Calculated properties

1. gas-phase reaction NbI5 + H2O → NbI4(OH) + HI: PBE0-D3(BJ) (remark: not checked against measurements) reaction enthalpy change, ΔH_rxn (298 K) 8.3 kJ/mol, entropy of reaction at 298 K and 1 bar 14 J/(mol K)
2. TiBr4 + SiH(CH3)3 → TiHBr3 + SiBr(CH3)3 (gas-phase ligand exchange): ωB97M-V//ωB97X-D3(BJ) (remark: not checked against measurements) enthalpy change from reactants to products at 298 K 49.3 kJ/mol, Gibbs free energy change for the reaction at 100 °C and 1 bar 41.6 kJ/mol, Gibbs free energy change for the reaction at 200 °C and 1 bar 39.0 kJ/mol, Gibbs free energy change for the reaction at 300 °C and 1 bar 36.2 kJ/mol, Gibbs free energy change for the reaction at 400 °C and 1 bar 33.3 kJ/mol
3. gas-phase reaction SnH3(NCO) → SnH2 + HNCO: ωB97M(2)//PBE0-D3(BJ) (remark: not checked against measurements) reaction enthalpy change, ΔH_rxn (298 K) 125.9 kJ/mol
4. gas-phase reaction between CoCl2 and SiH3 yielding CoCl and SiH3Cl by abstraction: r2SCAN-D4//ωB97X-D3(BJ) (remark: the same calculation in ωB97M-V missed its lab check on transition metals' reaction enthalpies) enthalpy change from reactants to products at 298 K -33.0 kJ/mol
5. the gas-phase protolysis WF6 + HCOOH → W(HCOO)F5 + HF: PBE0-D3(BJ)//ωB97X-D3(BJ) (remark: the same calculation in ωB97M-V missed its lab check on transition metals' reaction enthalpies) enthalpy change from reactants to products at 298 K 48.0 kJ/mol
6. the gas-phase ligand exchange MoO2Br2 + SiH2Cl2 → MoO2BrCl + SiH2BrCl: r2SCAN-D4//ωB97X-D3(BJ) (remark: not checked against measurements) enthalpy change from reactants to products at 298 K 9.4 kJ/mol
7. gas-phase reaction WCl5 + Si(CH3)(OSiH3)3 → W(CH3)Cl4 + SiCl(OSiH3)3, second reactant: a molecular model of a methyl; surface modeled: a low-k organosilicate: ωB97M-V//ωB97X-D3(BJ) (remark: not checked against measurements; strong spin-orbit coupling is left out) enthalpy change from reactants to products at 298 K -2.0 kJ/mol, Gibbs free energy change for the reaction at 100 °C and 1 bar -14.0 kJ/mol, Gibbs free energy change for the reaction at 200 °C and 1 bar -16.8 kJ/mol, Gibbs free energy change for the reaction at 300 °C and 1 bar -19.5 kJ/mol, Gibbs free energy change for the reaction at 400 °C and 1 bar -22.1 kJ/mol
8. the gas-phase reaction PH2(NHMe) → PH3 + HN=CH2: ωB97M(2)//PBE0-D3(BJ) (remark: not checked against measurements) reaction enthalpy change, ΔH_rxn (298 K) 92.0 kJ/mol
9. gas-phase reaction Ir(cod)Cp → Ir(cyclo[CH2CH2CHCHCH2CHCHCH])Cp + H, cod: 1,5-cyclooctadiene: ωB97M(2)//PBE0-D3(BJ) (remark: not checked against measurements) molar enthalpy of reaction at 298 K 385.3 kJ/mol
10. gas-phase reaction Ti(CH3)2Cp2 → Ti(CH2)Cp2 + CH4: CCSD(T)//PBE0-D3(BJ) (remark: not checked against measurements) molar enthalpy of reaction at 298 K 74.2 kJ/mol
11. gas-phase reaction Co(MeCp)(chd) + H2 → CoH(chd) + MeCpH, chd: 1,3-cyclohexadiene: ωB97M-V//PBE0-D3(BJ) (remark: not checked against measurements; unsure, as CCSD(T) disagrees) reaction enthalpy change, ΔH_rxn (298 K) 184.7 kJ/mol, reaction Gibbs free energy at 298 K and 1 bar 156 kJ/mol, reaction Gibbs free energy at 500 K and 1 bar 136 kJ/mol, reaction Gibbs free energy at 700 K and 1 bar 118 kJ/mol
12. gas-phase reaction SiCl3OH → SiCl2O + HCl: CCSD(T)//PBE0-D3(BJ) (remark: not checked against measurements) molar enthalpy of reaction at 298 K 278.7 kJ/mol
13. gas-phase reaction MoF6 + H2 → MoHF5 + HF: PBE0-D3(BJ) (remark: not checked against measurements) reaction enthalpy change, ΔH_rxn (298 K) 102.9 kJ/mol, entropy of reaction at 298 K and 1 bar 45 J/(mol K)
14. gas-phase SiH4 activation by PtCl2(CO)2 through oxidative addition to yield PtH(SiH3)Cl2(CO)2: CCSD(T)//ωB97X-D3(BJ) (remark: the same calculation in ωB97M-V missed its lab check on transition metals' reaction enthalpies) enthalpy change from reactants to products at 298 K 18.7 kJ/mol
15. gas-phase reaction BMe2(NMe2) → BHMe2 + MeN=CH2: PBE0-D3(BJ) (remark: not checked against measurements) reaction enthalpy change, ΔH_rxn (298 K) 238.7 kJ/mol, entropy of reaction at 298 K and 1 bar 177 J/(mol K)
16. gas-phase reaction MoO2(NMe2)2 → MoO2H(NMe2) + MeN=CH2: ωB97M-V//PBE0-D3(BJ) (remark: not checked against measurements) reaction enthalpy change, ΔH_rxn (298 K) 161.3 kJ/mol, reaction Gibbs free energy at 298 K and 1 bar 109 kJ/mol, reaction Gibbs free energy at 500 K and 1 bar 72 kJ/mol, reaction Gibbs free energy at 700 K and 1 bar 35 kJ/mol
17. WCl5 + Zn(C2H5)2 → W(C2H5)Cl4 + Zn(C2H5)Cl (gas-phase ligand exchange): r2SCAN-D4//ωB97X-D3(BJ) (remark: not checked against measurements; strong spin-orbit coupling is left out) enthalpy change from reactants to products at 298 K -79.6 kJ/mol
18. gas-phase reaction Pt(CH3)2(cod) → Pt(CH3)2 + cod, cod: 1,5-cyclooctadiene: r2SCAN+rVV10//PBE0-D3(BJ) (remark: not checked against measurements) molar enthalpy of reaction at 298 K 245.9 kJ/mol
19. gas-phase reaction Ti(C5Me5)(OMe)3 + HF → TiF(OMe)3 + C5Me5H: CCSD(T)//PBE0-D3(BJ) (remark: not checked against measurements) reaction enthalpy change, ΔH_rxn (298 K) -19.7 kJ/mol
20. gas-phase reaction Ru(CH2CHCH2)2(cod) → Ru(cyclo[CH2CH2CHCHCH2CHCHCH])(CH2CHCH2) + CH3CHCH2, cod: 1,5-cyclooctadiene: optB88-vdW//PBE0-D3(BJ) (remark: not checked against measurements) molar enthalpy of reaction at 298 K 123.1 kJ/mol
21. the gas-phase reaction MoOI2 → MoOI + I: rev-vdW-DF2//PBE0-D3(BJ) (remark: not checked against measurements) molar enthalpy of reaction at 298 K 314.3 kJ/mol
22. gas-phase SiH2Cl2 activation by Co(CO)3 through oxidative addition to yield Co(SiH2Cl)Cl(CO)3: PW6B95-D3(BJ)//ωB97X-D3(BJ) (remark: the same calculation in ωB97M-V missed its lab check on transition metals' reaction enthalpies) enthalpy change from reactants to products at 298 K -31.8 kJ/mol
23. the gas-phase reaction CH3CH(CH3)CHC(CH3)CH3 → CH3C(CH3)CHC(CH3)CH3 + H: CCSD(T)//PBE0-D3(BJ) (remark: not checked against measurements) molar enthalpy of reaction at 298 K 359.1 kJ/mol
24. the gas-phase reaction CH3C(O)OH + cyclo[OSiH2OSiH2] → CH3C(O)OSiH2OSiH2OH, second reactant: a molecular model of a siloxane ring of two Si; surface modeled: silica: ωB97M-V//ωB97X-D3(BJ) (remark: not checked against measurements) enthalpy change from reactants to products at 298 K -134.3 kJ/mol, Gibbs free energy change for the reaction at 100 °C and 1 bar -81.6 kJ/mol, Gibbs free energy change for the reaction at 200 °C and 1 bar -66.7 kJ/mol, Gibbs free energy change for the reaction at 300 °C and 1 bar -51.9 kJ/mol, Gibbs free energy change for the reaction at 400 °C and 1 bar -37.1 kJ/mol
25. gas-phase reaction WH6 + H2O → WH5(OH) + H2: PBE0-D3(BJ) (remark: not checked against measurements) reaction enthalpy change, ΔH_rxn (298 K) -137.9 kJ/mol, entropy of reaction at 298 K and 1 bar -21 J/(mol K)
26. gas-phase Si2H6 activation by NiCl2 through oxidative addition to yield Ni(SiH3)2Cl2: r2SCAN-D4//ωB97X-D3(BJ) (remark: the same calculation in ωB97M-V missed its lab check on transition metals' reaction enthalpies) enthalpy change from reactants to products at 298 K -65.9 kJ/mol
27. the gas-phase reaction Zn(C2H5)(dmap) → Zn(C2H5) + dmap, dmap: 1-dimethylamino-2-propoxide: r2SCAN-D4//PBE0-D3(BJ) (remark: not checked against measurements) molar enthalpy of reaction at 298 K 368.1 kJ/mol
28. SiH(CH3)3 + BH3 → SiH2(CH3)2 + BH2CH3 (gas-phase ligand exchange): ωB97M-V//ωB97X-D3(BJ) (remark: not checked against measurements) enthalpy change from reactants to products at 298 K -10.7 kJ/mol, Gibbs free energy change for the reaction at 100 °C and 1 bar -20.2 kJ/mol, Gibbs free energy change for the reaction at 200 °C and 1 bar -22.6 kJ/mol, Gibbs free energy change for the reaction at 300 °C and 1 bar -25.0 kJ/mol, Gibbs free energy change for the reaction at 400 °C and 1 bar -27.3 kJ/mol
29. gas-phase reaction SbH2(OMe) → SbH3 + HCHO: CCSD(T)//PBE0-D3(BJ) (remark: not checked against measurements) reaction enthalpy change, ΔH_rxn (298 K) 83.1 kJ/mol
30. the gas-phase reaction TiI4 + H2O → TiI3(OH) + HI: ωB97M(2)//PBE0-D3(BJ) (remark: not checked against measurements) reaction enthalpy change, ΔH_rxn (298 K) 24.3 kJ/mol
31. the gas-phase protolysis Cu(Me-amd) + HCl → CuCl + HMe-amd, HMe-amd: N,N'-dimethylacetamidine, Me-amd: N,N'-dimethylacetamidinate: PBE0-D3(BJ)//ωB97X-D3(BJ) (remark: the same calculation in ωB97M-V missed its lab check on transition metals' reaction enthalpies) enthalpy change from reactants to products at 298 K -77.2 kJ/mol
32. gas-phase HCl activation by RhCl3 through oxidative addition to yield RhHCl4: r2SCAN-D4//ωB97X-D3(BJ) (remark: the same calculation in ωB97M-V missed its lab check on transition metals' reaction enthalpies; a ground state's spin is unsure; a species has a lower, rearranged form) enthalpy change from reactants to products at 298 K 20.0 kJ/mol